Computed values

crystal & symmetry & case & functional & remark & result \\
\hline
HZO & Pc, no. 7 & defect pair of a Ga substitutional on Hf and a C substitutional on O, polar orthorhombic phase, Hf and Zr in alternate (001) planes, charge 0, spin 1/2, on the O site with 2 Hf and 1 Zr at a mean 2.11 Å, about C1 symmetry, nucleus: O with 1 C at 1.44 Å, 1 Hf at 2.11 Å and 2 Zr at 2.24 to 2.83 Å, 1.44 Å from the atom with the most spin & DD-PBE0 on HSE06 geometries & this charge is never the stable one & isotropic ¹⁷O hyperfine coupling a -5.27 MHz; axial ¹⁷O hyperfine coupling b (A∥ = a + 2b) -12.2 MHz; quadrupole coupling eQVzz/h of ¹⁷O -7.40 MHz; net spin on the atom (in its Voronoi cell) 0.072 electrons \\
HfO$_{2}$(-111) (monoclinic, clean surface) & - & N atom (bonded to 2 C and Ta, and to Hf of the surface; one of 2 alike) of intact adsorbed Ta(NMe2)5, coverage 0.76 × 10¹⁴ cm⁻² & r2SCAN+rVV10 & partly dissociated, with a bond stretched by over 18% & shortest bond length N-C 1.48 Å; longest bond length N-C 1.49 Å; bond length N-Ta 2.46 Å; bond length N-Hf (to the surface) 2.32 Å; height above the adsorbate-free surface's top heavy atom 1.3 Å \\
rhombohedral Bi2Se3 & R-3m & interstitial Zn & DD-RSH-CAM & - & distance from the Zn atom to its nearest neighbour, Se (charge +2) 2.39 Å \\
IGZO & P2/m, no. 10 & defect pair of antisite Zn on the Ga sublattice and a W substitutional on In, with an ordered cation distribution, In sublattice site surrounded by 6 O at 2.19 Å on average, net spin moment 1 μB when the charge is +1 and 2 μB when it is 0, in a metastable geometry when it is +1 & r2SCAN + one-dimensional multiphonon theory with HSE06 coupling & one charge would lose its carrier to a band; other routes probably dominate; such values missed their lab check badly, and real capture can be far faster & direct multiphonon capture cross-section at 300 K (electron capture at charge +1) 2.3e-21 cm²; direct multiphonon capture cross-section at 300 K (hole capture at charge 0) 1.2e-20 cm² \\
short-circuited VN(111)/wz-ZnO(0001)/VN(111) heterostructure with each electrode terminated by its V plane & - & film: 8 cation layers, single domain, electrodes: rock-salt VN strained to film & LDA on r2SCAN+rVV10 geometries & the same calculation in HSE06 missed its lab check; an electrode reconstructed; an interface reacted; carriers spilled into the film in r2SCAN+rVV10, so barriers and fields reflect a pinned band edge, not the interface & electron barrier (interface that the polarization points away from) -1.08 eV; electron barrier (interface that the polarization points toward) -0.13 eV; hole barrier (interface that the polarization points away from) 1.83 eV; hole barrier (interface that the polarization points toward) 0.88 eV \\
HCl-induced rupture of the Zn–O bond of Zn(OH)(H$_{2}$O)$_{2}$–OIn(OH)$_{2}$(H$_{2}$O) in aqueous medium (cluster representing an oxide of In, Ga, Zn or Sn, like IGZO or ITO) & - & with 3 extra waters treated explicitly, 1 mol L⁻¹ preassembled etchant, metal first coordinates the incoming group & LC-ωPBE-D3(BJ)/SMD//B3LYP-D4 & this method missed its lab check; the change with temperature is unreliable; the metal has fewer neighbors than in many solids, so may react far more easily than its film; the metal may hold too few waters; ωB97M-V's barriers on metals are below measured ones; forms with a further bridge, which can be much lower, were left out & log10 of the Eyring rate per bond in s⁻¹ (80 °C, 1 mol/L of preassociated etchant) 6.0 \\
copper dialuminide & I4/mcm, no. 140 & random substitution of aluminum by silicon, concentration 18% on the aluminum sublattice, 11.9 per 100 sites overall & LDA on PBEsol geometries & - & density of states at the Fermi level 0.28 states/(eV atom) \\
amorphous In-Ga mixed oxide with a molar In-to-Ga ratio of 1:2 & - & Ga atom (bonded to 4 O; 2.43 Å from the defect) at an O vacancy holding two H (charge +2; as one H on metal and a hydroxyl; the missing O was bonded to 3 Ga; nearest metals Ga at 2.0 Å, Ga at 2.1 Å, Ga at 2.3 Å, Ga at 2.8 Å and Ga at 3.1 Å) & r2SCAN & such values missed their lab check; a learned potential made the glass & quadrupole coupling C_Q of ⁷¹Ga -22.4 MHz; field-gradient asymmetry η 0.57 \\
interstitial O near the interface of monoclinic HfO2(001) on amorphous SiO2 & - & 6.3 Å into the monoclinic HfO2 from interface 1, bonded to 3 Hf + 1 O at charge +2, bonded to 3 Hf at charge -2 & r2SCAN & one site in one model; the same calculation in HSE06 missed its lab check & transition level above valence band of monoclinic HfO2 (+2/0) 0.65 eV \\
three-N-backbonded Ga dangling bond plus NH$_{2}$ near the interface between SiO$_{2}$ and the polar faces of GaN & - & in the GaN, 0.7 Å away from interface 1 with SiO$_{2}$, gallium face (0001) & r2SCAN & one site in one model; the passivant also bonds to other atoms; its depth differs with its charge; this method missed its lab check & N-H bond length (charge state 0) 1.013 Å; harmonic N-H stretch wavenumber (charge state 0) 3501 cm-1; anharmonic N-H stretch wavenumber (charge state 0) 3339 cm-1; harmonic N-D stretch wavenumber (charge state 0) 2558 cm-1; anharmonic N-D stretch wavenumber (charge state 0) 2472 cm-1 \\
bond scission in HCOOH* to give HCO* and OH* on Ir(111) with a pre-existing CO adlayer of density 3.9 nm⁻² & - & surface cell area 1.03 nm² & harmonic transition-state theory on optB88-vdW//rev-vdW-DF2 & the same calculation in rev-vdW-DF2 missed its lab check on clean surfaces' barriers; any barrier to entering the layer is left out & log10 of the reaction probability per collision from the gas (300 °C, if the layer doesn't block it) -3.2 \\
chlorinated α-Al2O3(0001), with 5.1 terminal Cl and 5.1 bridging OH per nm² & - & reaction O-H* + ZrCl4 → O-ZrCl3* + HCl (first ligand exchange), 1.37 nm² cell & HSE06-D3(BJ)//r2SCAN+rVV10 & r2SCAN+rVV10 missed its lab check on barriers & activation barrier (from the adsorbed state) 1.89 eV; transition-state energy (relative to the separated reactants) 1.34 eV; reverse barrier (from an intermediate) 0.28 eV \\
ditantalum nitride & P-31m, no. 162 & P hopping between interstitial positions, P sitting on an N site, N displaced, lowest-diffusivity direction, parallel to [001] & RPBE + harmonic transition-state theory on rescaled r2SCAN geometries and vibrations & not checked against measurements; the lowest interstitial has a host atom off its site, which may take a high barrier to reach; in the undisturbed crystal it would dissolve less, bind to vacancies more strongly and perhaps move faster; one saddle of the network is mostly a move of host atoms, with an assumed prefactor; reaching this path from the most stable site may cost more & log10 of the diffusivity in m²/s (100 °C) -47.2; log10 of the diffusivity in m²/s (400 °C) -29.0; log10 of the diffusivity in m²/s (800 °C) -20.6; activation energy of diffusion (Arrhenius slope at 400 °C) 3.02 eV; log10 of the diffusion prefactor D0 in m²/s (400 °C) -6.4 \\
reaction Co(iPr-dad)2* → Co(iPr-dad)* + iPr-dad* on Si-terminated CoSi2(111) precovered with 2.0 N(CH3)2 per nm² & - & 1.49 nm² cell, iPr-dad: 1,4-diisopropyl-1,4-diazabutadiene & optB88-vdW//rev-vdW-DF2 & the same calculation in rev-vdW-DF2 missed its lab check on clean surfaces' barriers; the barrier may be too high, as the path starts above the reactants' lowest state; DFT didn't follow the whole path; it binds differently on the clean surface & energy of the transition state less that on the clean surface, both relative to the gas 1.30 eV \\
gallium nitride & P6$_{3}$mc, no. 186 & selenium on the nitrogen sublattice at a threading mixed dislocation with b = 1/3⟨11-23⟩, 1/3⟨11-23⟩(1-100) slip system, dislocation line along [0001], lowest-energy core configuration found, 1 defect per 10.4 Å of dislocation length & r2SCAN & this method missed its lab check in Si; may not be converged with the cell's size; the clean core glided as it trapped holes & binding energy to the dislocation (positive if they attract, Fermi level 0.5 eV above the valence band) 2.62 eV; binding energy to the dislocation (positive if they attract, Fermi level 1.99 eV above the valence band) 3.80 eV \\
amorphous InGaZnO_x (In/Ga/Zn molar ratio 3/2/1) & - & O atom (neighbours In at 2.06 Å (which has 5 O), In at 2.09 Å (5 O), In at 2.10 Å (6 O); 2.58 Å from the defect) at an O vacancy holding one H (charge -1; as H on metal; the missing O was bonded to 3 In; nearest metals In at 1.9 Å, In at 2.0 Å, In at 2.4 Å, In at 3.0 Å and Ga at 3.5 Å) & LAK ΔSCF on r2SCAN geometries & not checked against measurements; a learned potential made the glass; metals trap two of the electrons, and in HSE06 such forms are almost never as stable as charge +1; without the cell's charged background, about 0.2 eV higher per unit of positive charge & core-level O 1s binding-energy shift (relative to its element's mean in the defect-free film) -0.79 eV \\
amorphous In-Ga-Zn oxide (In:Ga:Zn = 2:3:1) & - & O atom (bonded to 1 In, 1 Ga and 1 Zn; 3.30 Å from the defect) at an O vacancy (charge 0; the missing O was bonded to 1 In, 1 Ga and 2 Zn; nearest metals Ga at 1.3 Å, Zn at 1.8 Å, Zn at 1.9 Å, In at 2.4 Å and In at 3.3 Å) & HSE06 on r2SCAN geometries & such values missed their lab check; a learned potential made the glass & quadrupole coupling C_Q of ¹⁷O 4.96 MHz \\
reaction 5 TiCpCl3(g) + 24 SiH2Cl2(g) → Ti5Si3(s) + 5 CpH(g) + 21 SiHCl3(g) + 11 H2(g) & - & - & rev-vdW-DF2 & this method missed its lab check, putting depositions too far uphill & electronic reaction energy 4.84 eV; reaction free energy with each gas at 1 bar (200 °C) 1.13 eV; reaction free energy with each gas at 1 bar (300 °C) 0.44 eV; reaction free energy with each gas at 1 bar (400 °C) -0.26 eV \\
palladium silicide & P-62m, no. 189 & In substitutional on Si, most favorable crystallographically distinct site & optB86b-vdW on r2SCAN geometries & not checked against measurements & solution energy (against bulk In and bulk Si) 0.62 eV \\
clean Ni(100) surface & - & etch step HF(g) → F (on 2 Ni) + H (on 2 Ni) (HF breaking its H-F bond), 0.96 nm² surface cell & transition-state theory on rev-vdW-DF2//r2SCAN+rVV10 & not checked against measurements & log10 of the rate of crossing the barrier in s⁻¹ (from the gas at 1 Torr, per free site, 25 °C) 2.9; log10 of the rate of crossing the barrier in s⁻¹ (from the gas at 1 Torr, per free site, 250 °C) 3.0; log10 of the rate of crossing the barrier in s⁻¹ (from the gas at 1 Torr, per free site, 600 °C) 3.2 \\
5-atom niobium cluster supported on bare β-Mo$_{2}$N(001) & - & minimum-energy configuration found, non-reacted with the surface & PBEsol & the same calculation in r2SCAN+rVV10 missed its lab check; the program warned about an electronic state & binding energy per atom against free atoms (positive if bound) 6.82 eV \\
solid Zn4(C5H9O2)4(Et)4 (C5H9O2 has SMILES [O-]CC1CCCO1) & - & 2 formula units per primitive cell of the I41/a molecular crystal & r2SCAN+rVV10//rev-vdW-DF2 & the same calculation in rev-vdW-DF2 missed its lab check on differences between like compounds; melting and decomposition are ignored & log10 of the vapor pressure in Pa (25 °C) -9.9; log10 of the vapor pressure in Pa (175 °C) -1.3; log10 of the vapor pressure in Pa (225 °C) 0.5; log10 of the vapor pressure in Pa (275 °C) 1.9; sublimation temperature at a vapor pressure of 1 Torr 555 K \\
sixth transition state in the aqueous cleavage of the Si-Si bond of SiF3-SiH3 (a cluster model of silicon) by NH2O⁻ & - & 3 further explicit waters, etchant at 1 mol/L, associative path; at this point: H transfer & ωB97M-V/SMD//B3LYP-D4 & - & intrinsic atomic orbital charge on the central Si 2.00 e; intrinsic atomic orbital charge on the leaving Si -0.08 e \\
elementary step Al(CH$_{2}$CHCH$_{2}$)Cl* + * → AlCl* + CH$_{2}$CHCH$_{2}$* on Al-terminated Ni$_{2}$Al$_{3}$(10-11) & - & - & rev-vdW-DF2 & this method missed its lab check & activation barrier from the adsorbed reactant 0.76 eV \\